Calculated properties

We ran MACE-MPA-0 (machine-learned potential) on AgCu5Sc4 [Amm2] and found that its Voigt–Reuss–Hill shear modulus is 41.12 GPa, its polycrystalline Young's modulus (Hill) is 106.7 GPa, its highest Γ-point phonon frequency of the simulation cell is 208.9 cm⁻¹, its E_mix (ref. Sc2Ag3 and Sc2Cu3, both I4/mmm) is 19.12 meV per atom, its Poisson's ratio (Voigt–Reuss–Hill average) is 0.297 and its polycrystalline longitudinal sound velocity is 4.865 km s⁻¹.